{"compound": "Mo₃Ni", "space_group": "Pm3̄m", "method": "PW91", "density of electronic states g(E) within roughly 0.2 eV on either side of the Fermi level [states/eV per atom]": 0.859, "mean carrier speed at the Fermi energy [10⁵ m/s]": 5.036, "Hill shear modulus [GPa]": 78.68, "Hill-averaged Young's modulus [GPa]": 212.8, "C11 [GPa]": 286.8, "C12 [GPa]": 216.3}
{"compound": "B₂NAs", "space_group": "P3m1", "method": "PBEsol", "density of electronic states g(E) within roughly 0.2 eV on either side of the Fermi level [states/eV per atom]": 0.052}
{"compound": "Ni₂PtCuAl₂", "space_group": "P4̄m2", "method": "SCAN", "density of electronic states g(E) within roughly 0.2 eV on either side of the Fermi level [states/eV per atom]": 0.597}
{"compound": "YVS₆", "system": "atomically thin sheet", "method": "r2SCAN+rVV10", "remark": "not the ground state; doubtful", "density of electronic states g(E) within roughly 0.2 eV on either side of the Fermi level [states/eV per atom]": 0.261}